Calculated properties

K2MgH3F in Immm
functional: r2SCAN
E_f: -1.1 eV per atom

MnCoGa2 in P4/mmm, Ir substituting for Co, 1 in 8
functional: r2SCAN
remark: doubtful
unit cell dimension a: 2.817 Å
c lattice constant: 6.542 Å
mean dopant-site bond length (CN = 12): 2.639 Å
relative change in volume per atom: 1.464 %

orthorhombic Hf3Pt2PdZnIn2 in Amm2, (010) slab, d_slab = 12.9 Å
functional: HSE06
mean density of states in a window of roughly ±0.2 eV centred on EF: 0.447 states/eV per atom

rhombohedral Ba2NH in R3m, substitutional carbon on the nitrogen site (CN), 1 out of 7
functional: BLYP
M_tot per cell: 1 Bohr magnetons
maximum site-projected spin moment: 0.584 Bohr magnetons

tetragonal Zn2PAt in I-42d
functional: PBEsol
remark: doubtful
mean electronic dielectric constant ε∞: 8.666
n∞ (orientational average): 2.944

Pd3CuZn2 in P4/mmm
functional: r2SCAN
mean density of states in a window of roughly ±0.4 eV centred on EF: 0.270 states/eV per atom

ScPt5P in P4/mmm, neutral Sc-on-Pt antisite (11-fold site), 28-atom cell
functional: r2SCAN
mean density of states in a window of roughly ±0.4 eV centred on EF: 0.294 states/eV per atom

orthorhombic SrRhZn in Pnma
functional: r2SCAN
volume per atom: 21 A^3/atom

Cs2TeI4 in I4/mmm
functional: r2SCAN
volume per atom: 54 A^3/atom

tetragonal MgAg2SiS4 in I-42m, (100) slab, d_slab = 13.7 Å
functional: HSEsol
theoretical smallest direct gap: 2.170 eV

cubic IrNiSi in F-43m
functional: HSE06
mean density of states in a window of roughly ±0.4 eV centred on EF: 0.306 states/eV per atom

KFeCl4 in P21/c
functional: r2SCAN
E_f: -1.6 eV per atom

hexagonal LiNbO2 in P63/mmc, substitutional ruthenium on the lithium site (RuLi), 1 out of 8
functional: HSE06
theoretical occupied-unoccupied gap: 1.167 eV
M_tot per cell: 1 Bohr magnetons
maximum site-projected spin moment: 0.815 Bohr magnetons

SeS in P212121, Sb substituting for S (site 2 of 2), 1 in 16
functional: rVV10
energy of substitution: 0.4 eV

cubic LaYAl2 in Fm-3m, neutral yttrium vacancy (VY), pure-element reservoirs, 32-atom supercell
functional: AM05
remark: doubtful: it includes the strain energy of another functional's geometry
formation energy: 2.6 eV

YIr2Si2 in P4/nmm, Zn substituting for Si (5-fold site), 25% Zn
functional: r2SCAN
mean density of states in a window of roughly ±0.4 eV centred on EF: 0.495 states/eV per atom

tetragonal Rb2TiF5 in P4/mmm, substitutional chlorine on the fluorine site (ClF) (2-fold site), 1 out of 20
functional: GAM
remark: doubtful: it includes the strain energy of another functional's geometry
energy of substitution: 2.9 eV

MgCdHgS3 in Imm2
functional: PBEsol
volume per atom: 24 A^3/atom

MnFeCu4Ga6 in I4/mmm
functional: r2SCAN
remark: doubtful
volume per atom: 13 A^3/atom

monoclinic MgZrTiO5 in Cm, neutral zirconium vacancy (VZr) (site 2 of 2), 48 atoms/cell
functional: PBEsol
M_tot per cell: 4 Bohr magnetons
maximum site-projected spin moment: 0.522 Bohr magnetons

γ2-Mn5Al8 in R3m, substitutional rhenium on the manganese site (ReMn) (next to 6 Al and 6 Mn), 1 out of 10
functional: MACE-MPA-0 (machine-learned potential)
energy of substitution: 0.1 eV

Pt2Ni5Ga2 in C2/m, (110) surface, 10.1 Å film
functional: PBEsol
work function: 5.0 eV

triclinic Zr2NbVN4 in P1
functional: r²SCAN+rVV10
mean density of states in a window of roughly ±0.4 eV centred on EF: 0.270 states/eV per atom

monoclinic Co3Si2Ge2 in Cm
functional: r2SCAN
mean density of states in a window of roughly ±0.4 eV centred on EF: 0.739 states/eV per atom